DFT results

HSE run on TaWO4 (Pmn21, #31), (100) slab, thickness t = 5.5 Å finished: EA = 3.54 eV